Relaxed structures from a DFT study of Mo(N(CH3)2)4 adsorbed on Mo(321) precovered with 13.2 O per nm²

They can include metastable forms and reference structures, such as a clean host or a free molecule. Learned potentials proposed many of the starting structures, and made any amorphous part.

A slab (C8H24Mo100N4O22), relaxed in rev-vdW-DF2 with the first 45 atoms held:
158
Lattice="13.6343 0 0 -5.9991 12.2436 0 0 0 27.5" pbc="T T F"
Mo 0 0 6
Mo 2.363 1.36 6
Mo 4.727 2.721 6
Mo 7.09 4.081 6
Mo 9.453 5.442 6
Mo -1.818 6.802 6
Mo 0.545 8.162 6
Mo 2.909 9.523 6
Mo 5.272 10.883 6
Mo 9.271 0.291 6.841
Mo 11.635 1.652 6.841
Mo 0.364 3.012 6.841
Mo 2.727 4.373 6.841
Mo 5.09 5.733 6.841
Mo 7.453 7.093 6.841
Mo -3.818 8.454 6.841
Mo -1.454 9.814 6.841
Mo 0.909 11.175 6.841
Mo 4.908 0.583 7.683
Mo 7.272 1.943 7.683
Mo 9.635 3.304 7.683
Mo -1.636 4.664 7.683
Mo 0.727 6.025 7.683
Mo 3.09 7.385 7.683
Mo 5.454 8.745 7.683
Mo 7.817 10.106 7.683
Mo -3.454 11.466 7.683
Mo 0.545 0.875 8.525
Mo 2.909 2.235 8.525
Mo 5.272 3.595 8.525
Mo 7.635 4.956 8.525
Mo 9.998 6.316 8.525
Mo -1.272 7.677 8.525
Mo 1.091 9.037 8.525
Mo 3.454 10.397 8.525
Mo 5.817 11.758 8.525
Mo 9.817 1.166 9.366
Mo 12.18 2.526 9.366
Mo 0.909 3.887 9.366
Mo 3.272 5.247 9.366
Mo 5.636 6.608 9.366
Mo 7.999 7.968 9.366
Mo -3.272 9.328 9.366
Mo -0.909 10.689 9.366
Mo 1.454 12.049 9.366
Mo 3.079 0.091 10.184
Mo 5.441 1.453 10.19
Mo 7.805 2.812 10.187
Mo 10.172 4.175 10.189
Mo -1.099 5.536 10.177
Mo 1.266 6.887 10.18
Mo 3.622 8.249 10.178
Mo 5.985 9.617 10.182
Mo -5.284 10.982 10.191
Mo -0.726 8.56 11.046
Mo 4.002 11.278 11.043
Mo 12.368 0.405 11.055
Mo 1.112 1.762 11.083
Mo 3.475 3.115 11.084
Mo 5.801 4.465 11.066
Mo 8.172 5.829 11.056
Mo -3.103 7.191 11.062
Mo 1.631 9.924 11.051
Mo 7.965 0.688 11.916
Mo 10.342 2.043 11.917
Mo -0.914 3.417 11.889
Mo 1.458 4.764 11.941
Mo 3.78 6.087 11.906
Mo 6.122 7.46 11.902
Mo 8.486 8.822 11.933
Mo -2.766 10.188 11.912
Mo -0.399 11.562 11.931
Mo 3.675 0.989 12.74
Mo 6.005 2.395 12.746
Mo 8.368 3.743 12.725
Mo 10.752 5.065 12.74
Mo -0.525 6.468 12.699
Mo 1.848 7.818 12.715
Mo 4.19 9.185 12.719
Mo 6.557 10.511 12.739
Mo -4.704 11.838 12.735
Mo 12.731 1.26 13.625
Mo 1.531 2.607 13.567
Mo 8.53 6.693 13.624
Mo -2.718 8.09 13.621
Mo -0.33 9.455 13.611
Mo 2.041 10.819 13.608
Mo 4.411 12.155 13.6
Mo 6.132 5.327 13.679
Mo 3.774 3.849 14.016
O 2.341 0.607 14.222
O 9.432 4.67 14.239
O -1.77 5.992 14.236
O 0.511 7.459 14.209
O 5.257 10.075 14.247
O 7.596 11.504 14.229
O 4.71 1.95 14.26
O 7.087 3.338 14.262
O 2.923 8.72 14.271
Mo -0.664 4.154 14.379
Mo 8.171 1.448 14.45
Mo 10.545 2.804 14.521
Mo 3.96 6.924 14.46
Mo 6.377 8.255 14.491
Mo -2.549 10.948 14.521
Mo 5.808 0.037 14.598
Mo 1.593 5.692 14.596
Mo 8.74 9.616 14.592
O 11.325 1.051 15.05
O 0.145 2.414 14.991
O 7.139 6.467 15.046
O 9.527 7.825 15.044
O -1.719 9.186 15.04
O 3.027 11.958 15.019
O 0.673 10.535 15.06
O 4.784 5.221 15.254
O 6.928 1.065 15.826
O 11.588 3.735 15.754
O 7.275 9.148 15.861
O -3.919 10.568 15.886
O -1.524 11.924 15.891
H 1.239 8.167 16.312
N 3.531 3.39 16.363
H 4.983 1.875 16.543
H 1.516 2.693 16.544
H 5.682 3.508 16.506
H 2.765 1.43 16.577
N 4.347 7.292 16.636
H -0.397 7.559 16.602
H 2.968 8.93 16.564
Mo 3.172 5.418 16.686
N 1.101 6.058 16.653
C 2.52 2.457 16.9
C 4.841 2.907 16.869
H -0.878 5.372 16.944
C 0.659 7.454 16.899
H 0.366 4.106 17.124
H 6.014 6.037 17.137
C 3.781 8.545 17.184
H 4.575 9.311 17.205
C 0.135 5.158 17.32
H 6.316 7.776 17.307
C 5.558 6.987 17.438
H 2.534 2.48 18.005
H 4.84 2.882 17.968
H 0.741 7.732 17.96
H 3.422 8.391 18.217
H 0.115 5.302 18.411
H 5.285 6.96 18.504
H 4.888 4.622 18.7
N 2.935 5.489 18.66
H 1.224 6.623 19.225
C 4.066 4.889 19.372
C 2.072 6.1 19.659
H 3.747 3.976 19.907
H 4.472 5.593 20.121
H 2.649 6.827 20.26
H 1.691 5.333 20.36

A slab (C8H24Mo100N4O22), relaxed in rev-vdW-DF2 with the first 45 atoms held:
158
Lattice="13.6343 0 0 -5.9991 12.2436 0 0 0 27.5" pbc="T T F"
Mo 0 0 6
Mo 2.363 1.36 6
Mo 4.727 2.721 6
Mo 7.09 4.081 6
Mo 9.453 5.442 6
Mo -1.818 6.802 6
Mo 0.545 8.162 6
Mo 2.909 9.523 6
Mo 5.272 10.883 6
Mo 9.271 0.291 6.841
Mo 11.635 1.652 6.841
Mo 0.364 3.012 6.841
Mo 2.727 4.373 6.841
Mo 5.09 5.733 6.841
Mo 7.453 7.093 6.841
Mo -3.818 8.454 6.841
Mo -1.454 9.814 6.841
Mo 0.909 11.175 6.841
Mo 4.908 0.583 7.683
Mo 7.272 1.943 7.683
Mo 9.635 3.304 7.683
Mo -1.636 4.664 7.683
Mo 0.727 6.025 7.683
Mo 3.09 7.385 7.683
Mo 5.454 8.745 7.683
Mo 7.817 10.106 7.683
Mo -3.454 11.466 7.683
Mo 0.545 0.875 8.525
Mo 2.909 2.235 8.525
Mo 5.272 3.595 8.525
Mo 7.635 4.956 8.525
Mo 9.998 6.316 8.525
Mo -1.272 7.677 8.525
Mo 1.091 9.037 8.525
Mo 3.454 10.397 8.525
Mo 5.817 11.758 8.525
Mo 9.817 1.166 9.366
Mo 12.18 2.526 9.366
Mo 0.909 3.887 9.366
Mo 3.272 5.247 9.366
Mo 5.636 6.608 9.366
Mo 7.999 7.968 9.366
Mo -3.272 9.328 9.366
Mo -0.909 10.689 9.366
Mo 1.454 12.049 9.366
Mo 3.074 0.096 10.194
Mo 5.437 1.446 10.181
Mo 7.804 2.813 10.178
Mo 10.174 4.169 10.193
Mo -1.095 5.53 10.2
Mo 1.267 6.895 10.183
Mo 3.626 8.254 10.175
Mo 5.982 9.614 10.179
Mo -5.288 10.981 10.184
Mo 1.629 9.92 11.045
Mo 3.994 11.29 11.042
Mo 12.364 0.405 11.054
Mo 1.097 1.771 11.068
Mo 3.477 3.123 11.075
Mo 5.847 4.475 11.061
Mo 8.167 5.821 11.06
Mo -3.105 7.185 11.067
Mo -0.748 8.548 11.066
Mo 7.957 0.67 11.913
Mo 10.318 2.04 11.914
Mo 1.446 4.777 11.907
Mo 3.835 6.125 11.917
Mo 6.118 7.451 11.898
Mo 8.475 8.812 11.903
Mo -2.798 10.181 11.937
Mo -0.414 11.542 11.923
Mo -0.938 3.406 11.971
Mo 3.653 0.96 12.741
Mo 6.039 2.328 12.722
Mo 8.368 3.712 12.734
Mo 10.75 5.086 12.743
Mo -0.526 6.451 12.74
Mo 1.844 7.845 12.698
Mo 4.2 9.212 12.705
Mo 6.558 10.557 12.707
Mo -4.713 11.875 12.741
Mo 3.941 3.997 13.548
Mo 12.773 1.305 13.619
Mo 1.517 2.631 13.623
Mo -2.753 8.03 13.633
Mo -0.365 9.43 13.629
Mo 2.019 10.811 13.616
Mo 4.401 12.175 13.613
Mo 8.421 6.641 13.65
Mo 6.208 5.278 14.041
O 2.341 0.584 14.245
O 4.719 1.961 14.219
O 7.052 3.32 14.25
O 9.394 4.723 14.216
O -1.865 6.107 14.233
O 0.604 7.366 14.231
O 2.894 8.824 14.228
O 5.261 10.16 14.239
O 7.633 11.414 14.244
Mo 1.738 5.535 14.355
Mo 6.32 8.303 14.413
Mo 5.832 0.072 14.546
Mo 10.5 2.776 14.524
Mo 4.02 7.037 14.498
Mo 8.742 9.578 14.484
Mo 8.175 1.404 14.566
Mo -0.727 4.18 14.644
Mo -2.528 10.966 14.585
O 11.38 1.043 15.036
O 2.578 3.805 14.981
O 9.436 7.756 15.028
O 0.639 10.531 15.045
O 0.123 2.414 15.059
O -1.753 9.159 15.051
O 3.022 11.897 15.052
O 0.424 5.178 15.749
O 6.826 1.035 15.903
O 9.184 2.41 15.888
O 11.542 3.797 15.855
O -3.99 10.467 15.852
O -1.549 11.898 15.889
N 6.346 5.059 16.241
H 4.611 3.808 16.346
H 8.355 5.803 16.306
H 8.201 4.032 16.364
H 1.706 8.276 16.432
H 6.16 2.966 16.562
N 3.441 7.074 16.578
N 6.737 8.623 16.577
H 3.197 9.214 16.63
H 5.111 10.032 16.578
C 7.753 4.98 16.71
Mo 5.553 6.901 16.676
H 6.727 10.743 16.722
C 5.607 3.891 16.793
C 2.68 8.3 16.945
H 3.253 4.987 17.042
C 6.098 9.893 17.032
H 1.775 5.936 17.239
H 8.473 7.503 17.172
C 2.867 5.956 17.372
H 8.617 9.252 17.355
C 7.921 8.403 17.453
H 7.815 4.98 17.81
H 5.514 3.974 17.891
H 2.494 8.325 18.026
H 6.015 9.9 18.129
H 3.096 6.1 18.439
H 7.587 8.337 18.5
N 5.339 7.153 18.687
H 4.183 8.923 18.89
H 6.612 5.482 19.035
C 4.628 8.129 19.494
C 6.101 6.287 19.574
H 3.825 7.656 20.096
H 6.864 6.847 20.151
H 5.319 8.607 20.217
H 5.426 5.805 20.309

A slab (C8H24Mo100N4O22), relaxed in rev-vdW-DF2 with the first 45 atoms held:
158
Lattice="13.6343 0 0 -5.9991 12.2436 0 0 0 27.5" pbc="T T F"
Mo 0 0 6
Mo 2.363 1.36 6
Mo 4.727 2.721 6
Mo 7.09 4.081 6
Mo 9.453 5.442 6
Mo -1.818 6.802 6
Mo 0.545 8.162 6
Mo 2.909 9.523 6
Mo 5.272 10.883 6
Mo 9.271 0.291 6.841
Mo 11.635 1.652 6.841
Mo 0.364 3.012 6.841
Mo 2.727 4.373 6.841
Mo 5.09 5.733 6.841
Mo 7.453 7.093 6.841
Mo -3.818 8.454 6.841
Mo -1.454 9.814 6.841
Mo 0.909 11.175 6.841
Mo 4.908 0.583 7.683
Mo 7.272 1.943 7.683
Mo 9.635 3.304 7.683
Mo -1.636 4.664 7.683
Mo 0.727 6.025 7.683
Mo 3.09 7.385 7.683
Mo 5.454 8.745 7.683
Mo 7.817 10.106 7.683
Mo -3.454 11.466 7.683
Mo 0.545 0.875 8.525
Mo 2.909 2.235 8.525
Mo 5.272 3.595 8.525
Mo 7.635 4.956 8.525
Mo 9.998 6.316 8.525
Mo -1.272 7.677 8.525
Mo 1.091 9.037 8.525
Mo 3.454 10.397 8.525
Mo 5.817 11.758 8.525
Mo 9.817 1.166 9.366
Mo 12.18 2.526 9.366
Mo 0.909 3.887 9.366
Mo 3.272 5.247 9.366
Mo 5.636 6.608 9.366
Mo 7.999 7.968 9.366
Mo -3.272 9.328 9.366
Mo -0.909 10.689 9.366
Mo 1.454 12.049 9.366
Mo 3.074 0.086 10.181
Mo 5.44 1.453 10.179
Mo 7.81 2.809 10.193
Mo 10.175 4.17 10.199
Mo -1.095 5.534 10.185
Mo 1.262 6.892 10.175
Mo 3.618 8.253 10.178
Mo 5.983 9.621 10.182
Mo -5.288 10.979 10.193
Mo -0.734 8.559 11.046
Mo 1.629 9.928 11.042
Mo 12.368 0.411 11.066
Mo 1.115 1.765 11.076
Mo 3.485 3.113 11.063
Mo 5.802 4.461 11.062
Mo 8.165 5.825 11.068
Mo -3.11 7.187 11.066
Mo 4 11.288 11.052
Mo 7.953 0.68 11.913
Mo -0.918 3.417 11.906
Mo 1.474 4.765 11.928
Mo 3.756 6.092 11.887
Mo 6.112 7.452 11.903
Mo 8.473 8.82 11.936
Mo -2.777 10.18 11.922
Mo -0.405 11.552 11.914
Mo 10.332 2.045 11.969
Mo 3.676 0.968 12.722
Mo 6.004 2.353 12.735
Mo 8.383 3.728 12.744
Mo 10.743 5.089 12.739
Mo -0.516 6.48 12.702
Mo 1.84 7.843 12.706
Mo 4.198 9.2 12.703
Mo 6.559 10.517 12.738
Mo -4.707 11.844 12.74
Mo 1.576 2.639 13.547
Mo 12.788 1.27 13.621
Mo 8.516 6.67 13.634
Mo -2.728 8.067 13.629
Mo -0.343 9.445 13.616
Mo 2.039 10.812 13.611
Mo 4.411 12.187 13.616
Mo 6.047 5.281 13.66
Mo 3.843 3.911 14.064
O 2.36 0.593 14.219
O 7.027 3.364 14.22
O 9.403 4.747 14.232
O -1.763 6.005 14.23
O 0.535 7.461 14.232
O 2.899 8.803 14.232
O 5.271 10.057 14.241
O 7.614 11.469 14.242
O 4.691 1.953 14.252
Mo -0.633 4.172 14.355
Mo 3.956 6.944 14.405
Mo 8.139 1.414 14.522
Mo 1.662 5.68 14.538
Mo 6.381 8.225 14.483
Mo -2.527 10.953 14.542
Mo 5.815 0.039 14.566
Mo 10.542 2.818 14.639
Mo 8.747 9.607 14.58
O 0.211 2.442 14.979
O 7.068 6.399 15.031
O 9.518 7.799 15.05
O -1.723 9.166 15.044
O 3.02 11.924 15.033
O 11.393 1.053 15.056
O 0.662 10.531 15.051
O 11.686 3.818 15.748
O 7.286 9.118 15.846
O 6.827 1.041 15.887
O 9.178 2.435 15.853
O -3.909 10.536 15.886
O -1.531 11.908 15.903
H 5.85 2.719 16.225
N 3.942 3.657 16.249
H 2.195 2.42 16.349
H -0.679 6.898 16.383
H 5.912 4.471 16.519
H 2.603 8.618 16.512
H 3.74 1.565 16.57
N 1.058 5.71 16.616
N 4.283 7.28 16.581
H 0.795 7.851 16.639
C 5.343 3.554 16.731
Mo 3.183 5.514 16.687
C 3.191 2.495 16.797
C 0.273 6.936 16.936
H 4.158 9.376 16.889
H 0.817 3.618 17.008
C 3.539 8.48 17.06
H -0.642 4.593 17.224
H 6.099 6.296 17.181
H 6.132 8.058 17.295
C 0.447 4.583 17.366
C 5.494 7.172 17.438
H 5.361 3.323 17.806
H 3.099 2.593 17.894
H 0.024 6.986 18.004
H 3.333 8.386 18.14
H 0.658 4.672 18.44
H 5.19 7.138 18.493
N 3.04 5.597 18.711
H 5.027 4.82 18.864
H 1.265 6.673 19.162
C 4.17 5.088 19.488
C 2.11 6.195 19.655
H 3.868 4.186 20.056
H 4.522 5.835 20.225
H 2.623 6.968 20.261
H 1.722 5.442 20.369

A slab (C8H24Mo100N4O22), relaxed in rev-vdW-DF2 with the first 45 atoms held:
158
Lattice="13.6343 0 0 -5.9991 12.2436 0 0 0 27.5" pbc="T T F"
Mo 0 0 6
Mo 2.363 1.36 6
Mo 4.727 2.721 6
Mo 7.09 4.081 6
Mo 9.453 5.442 6
Mo -1.818 6.802 6
Mo 0.545 8.162 6
Mo 2.909 9.523 6
Mo 5.272 10.883 6
Mo 9.271 0.291 6.841
Mo 11.635 1.652 6.841
Mo 0.364 3.012 6.841
Mo 2.727 4.373 6.841
Mo 5.09 5.733 6.841
Mo 7.453 7.093 6.841
Mo -3.818 8.454 6.841
Mo -1.454 9.814 6.841
Mo 0.909 11.175 6.841
Mo 4.908 0.583 7.683
Mo 7.272 1.943 7.683
Mo 9.635 3.304 7.683
Mo -1.636 4.664 7.683
Mo 0.727 6.025 7.683
Mo 3.09 7.385 7.683
Mo 5.454 8.745 7.683
Mo 7.817 10.106 7.683
Mo -3.454 11.466 7.683
Mo 0.545 0.875 8.525
Mo 2.909 2.235 8.525
Mo 5.272 3.595 8.525
Mo 7.635 4.956 8.525
Mo 9.998 6.316 8.525
Mo -1.272 7.677 8.525
Mo 1.091 9.037 8.525
Mo 3.454 10.397 8.525
Mo 5.817 11.758 8.525
Mo 9.817 1.166 9.366
Mo 12.18 2.526 9.366
Mo 0.909 3.887 9.366
Mo 3.272 5.247 9.366
Mo 5.636 6.608 9.366
Mo 7.999 7.968 9.366
Mo -3.272 9.328 9.366
Mo -0.909 10.689 9.366
Mo 1.454 12.049 9.366
Mo 3.077 0.091 10.182
Mo 5.441 1.458 10.181
Mo 7.812 2.814 10.195
Mo 10.176 4.17 10.205
Mo -1.091 5.545 10.203
Mo 1.277 6.898 10.178
Mo 3.613 8.249 10.203
Mo 5.978 9.617 10.184
Mo -5.29 10.978 10.192
Mo -0.732 8.557 11.034
Mo 1.635 9.911 11.046
Mo 12.357 0.401 11.061
Mo 1.11 1.751 11.064
Mo 3.478 3.121 11.081
Mo 5.803 4.471 11.072
Mo 8.17 5.83 11.062
Mo -3.111 7.191 11.054
Mo 4 11.283 11.052
Mo 7.957 0.683 11.919
Mo -0.916 3.4 11.896
Mo 1.471 4.747 11.892
Mo 3.774 6.09 11.912
Mo 6.126 7.468 11.906
Mo 8.48 8.826 11.926
Mo -2.781 10.189 11.91
Mo -0.398 11.553 11.896
Mo 10.332 2.046 11.973
Mo 3.678 0.979 12.723
Mo 6.013 2.376 12.742
Mo 10.75 5.093 12.731
Mo -0.475 6.473 12.652
Mo 4.18 9.185 12.728
Mo 6.551 10.51 12.743
Mo -4.71 11.836 12.734
Mo 8.39 3.733 12.754
Mo 1.778 7.788 12.768
Mo 1.554 2.566 13.529
Mo -0.329 9.517 13.534
Mo 12.765 1.243 13.616
Mo 8.564 6.697 13.624
Mo -2.645 8.064 13.596
Mo 2.057 10.801 13.607
Mo 4.405 12.182 13.617
Mo 6.152 5.328 13.665
Mo 3.833 3.863 14.04
O 2.342 0.617 14.211
O 7.05 3.361 14.247
O 9.432 4.747 14.236
O -1.696 6.02 14.209
O 7.611 11.472 14.239
O 4.719 1.925 14.253
Mo -0.582 4.199 14.321
O 2.891 8.723 14.286
O 5.267 10.055 14.256
Mo 5.816 0.059 14.546
Mo 8.146 1.41 14.543
Mo 1.791 5.487 14.459
Mo 3.978 6.961 14.475
Mo 6.397 8.252 14.482
Mo -2.517 10.974 14.549
Mo 8.766 9.615 14.566
Mo 10.57 2.833 14.658
O 0.173 2.434 14.957
O 7.166 6.464 15.037
O 9.58 7.827 15.019
O -1.676 9.206 14.999
O 0.663 10.529 15.014
O 3.022 11.912 15.037
O 11.387 1.046 15.062
O 4.837 5.272 15.262
O 11.719 3.819 15.727
O 9.194 2.423 15.85
O 7.318 9.14 15.842
O 6.865 0.99 15.898
H 1.245 8.078 15.858
O -3.901 10.563 15.88
O -1.534 11.945 15.896
H -0.387 7.408 16.108
N 3.618 3.434 16.362
H 5.169 2.002 16.542
H 1.629 2.653 16.473
N 1.177 6.028 16.456
C 0.647 7.411 16.485
H 2.934 1.447 16.589
H 5.753 3.674 16.608
N 4.41 7.358 16.632
H 2.9 8.879 16.627
Mo 3.263 5.482 16.69
C 2.627 2.468 16.875
C 4.934 3.007 16.904
H -0.777 5.339 16.893
H 0.496 4.115 17.134
H 6.103 6.138 17.134
H 4.527 9.423 17.075
C 0.253 5.177 17.241
C 3.803 8.596 17.172
C 5.616 7.069 17.449
H 6.355 7.88 17.351
H 0.621 7.833 17.504
H 2.591 2.511 17.98
H 4.888 2.933 18.002
H 3.566 8.471 18.242
H 0.276 5.427 18.311
H 5.325 7.008 18.51
N 2.886 5.676 18.619
H 4.74 4.633 18.799
H 1.3 7.045 18.958
C 3.925 5.027 19.421
C 2.039 6.458 19.503
H 3.5 4.185 19.997
H 4.376 5.738 20.136
H 2.658 7.157 20.095
H 1.513 5.804 20.224

A slab (C8H24Mo100N4O22), relaxed in rev-vdW-DF2 with the first 45 atoms held:
158
Lattice="13.6343 0 0 -5.9991 12.2436 0 0 0 27.5" pbc="T T F"
Mo 0 0 6
Mo 2.363 1.36 6
Mo 4.727 2.721 6
Mo 7.09 4.081 6
Mo 9.453 5.442 6
Mo -1.818 6.802 6
Mo 0.545 8.162 6
Mo 2.909 9.523 6
Mo 5.272 10.883 6
Mo 9.271 0.291 6.841
Mo 11.635 1.652 6.841
Mo 0.364 3.012 6.841
Mo 2.727 4.373 6.841
Mo 5.09 5.733 6.841
Mo 7.453 7.093 6.841
Mo -3.818 8.454 6.841
Mo -1.454 9.814 6.841
Mo 0.909 11.175 6.841
Mo 4.908 0.583 7.683
Mo 7.272 1.943 7.683
Mo 9.635 3.304 7.683
Mo -1.636 4.664 7.683
Mo 0.727 6.025 7.683
Mo 3.09 7.385 7.683
Mo 5.454 8.745 7.683
Mo 7.817 10.106 7.683
Mo -3.454 11.466 7.683
Mo 0.545 0.875 8.525
Mo 2.909 2.235 8.525
Mo 5.272 3.595 8.525
Mo 7.635 4.956 8.525
Mo 9.998 6.316 8.525
Mo -1.272 7.677 8.525
Mo 1.091 9.037 8.525
Mo 3.454 10.397 8.525
Mo 5.817 11.758 8.525
Mo 9.817 1.166 9.366
Mo 12.18 2.526 9.366
Mo 0.909 3.887 9.366
Mo 3.272 5.247 9.366
Mo 5.636 6.608 9.366
Mo 7.999 7.968 9.366
Mo -3.272 9.328 9.366
Mo -0.909 10.689 9.366
Mo 1.454 12.049 9.366
Mo 5.433 1.459 10.245
Mo 7.78 2.803 10.189
Mo 10.15 4.161 10.184
Mo -1.112 5.536 10.158
Mo 1.28 6.943 10.163
Mo 3.641 8.282 10.201
Mo 6.005 9.615 10.199
Mo -5.262 10.978 10.185
Mo 3.102 0.103 10.286
Mo 12.405 0.41 11.036
Mo -3.115 7.151 11.045
Mo 4.023 11.288 11.039
Mo 1.166 1.801 11.127
Mo 3.487 3.198 11.061
Mo 5.846 4.474 11.087
Mo 8.154 5.798 11.081
Mo -0.69 8.532 11.052
Mo 1.654 9.944 11.089
Mo 8.027 0.695 11.847
Mo 1.47 4.936 11.84
Mo 3.866 6.215 11.85
Mo 10.351 2.055 11.886
Mo -0.97 3.443 11.918
Mo 6.182 7.446 11.883
Mo 8.505 8.714 11.873
Mo -2.782 10.072 11.904
Mo -0.359 11.572 11.909
Mo 8.341 3.661 12.746
Mo 10.711 5.022 12.734
Mo -0.588 6.407 12.658
Mo 6.656 10.556 12.699
Mo 6.093 2.357 12.848
Mo 1.948 7.887 12.791
Mo 4.33 9.164 12.768
Mo -4.632 11.564 12.761
Mo 3.682 1.306 12.915
O 1.329 1.194 13.25
O -1.51 10.68 13.39
Mo 4.067 4.153 13.532
Mo 4.643 12.163 13.534
Mo -0.702 1.44 13.578
Mo 1.469 3.178 13.597
Mo -2.762 7.857 13.568
Mo 2.288 10.871 13.578
Mo 8.471 6.54 13.661
Mo -0.13 9.232 13.681
Mo 6.336 5.141 14.123
O 0.431 7.301 14.142
O -1.884 6.075 14.235
O 9.369 4.642 14.261
Mo 4.414 6.865 14.316
Mo 8.959 9.493 14.304
O 4.084 10.43 14.398
Mo 8.219 1.305 14.479
O 3.182 2.668 14.457
Mo 10.627 2.837 14.461
Mo 1.637 5.731 14.547
O 1.73 9.171 14.452
Mo -0.253 11.973 14.528
Mo -0.749 4.317 14.612
Mo 6.648 8.207 14.613
O 7.042 10.181 14.589
O 3.94 0.455 14.801
O 6.281 1.627 14.797
O -4.146 11.352 14.81
O 11.538 1.082 14.92
O 0.206 2.629 15.062
O 3.37 5.269 15.149
O -2.945 9.101 15.23
O 1.568 11.823 15.301
O -0.585 10.138 15.505
O 9.325 2.018 15.725
Mo -2.381 10.982 15.698
H 3.52 8.18 15.793
O 11.495 3.808 15.867
O 0.394 5.355 15.885
H 9.729 6.567 15.992
H 8.326 4.083 16.248
N 6.223 4.481 16.24
H 4.998 2.736 16.33
Mo 6.406 6.631 16.549
H 4.801 9.654 16.473
H 7.269 2.687 16.615
C 7.41 3.765 16.745
H 4.136 4.249 16.703
N 6.731 8.767 16.733
C 5.081 3.721 16.812
H 2.471 7.082 16.786
C 3.403 7.683 16.791
H 8.164 10.325 16.908
H 6.08 10.782 16.898
C 9.573 6.292 17.046
H 8.848 8.658 16.989
C 5.702 9.762 17.08
H 9.952 5.26 17.173
N 4.535 6.878 17.204
C 7.997 9.29 17.264
O -2.538 11.29 17.349
N 8.173 6.409 17.405
H 3.22 8.541 17.465
H 10.197 6.958 17.673
H 7.517 3.933 17.832
H 5.277 3.55 17.887
H 5.438 9.678 18.152
H 3.288 5.655 18.413
H 7.962 9.349 18.369
C 4.221 6.244 18.485
H 5.018 5.56 18.802
C 7.986 6.345 18.847
H 6.926 6.483 19.125
H 8.327 5.379 19.265
H 4.08 7.011 19.271
H 8.556 7.151 19.346
